DFT results

the gas-phase silylation Ni(CH2CHCH2)Cp + SiH4 → Ni(SiH3)Cp + CH3CHCH2 by ωB97M-V//ωB97X-D3(BJ) (remark: not checked against measurements) => TS enthalpy relative to isolated reactants (triplet surface, T = 298 K) 117.2 kJ/mol
ligand redistribution MoO2Cl2(g) + AlH(CH3)2(g) → MoH(O)2Cl(g) + Al(CH3)2Cl(g) by r2SCAN-D4//ωB97X-D3(BJ) (remark: not checked against measurements; the saddle lies below the separated products) => H(TS) − H(separated reactants) at 298 K on the singlet (S = 0) surface -78.8 kJ/mol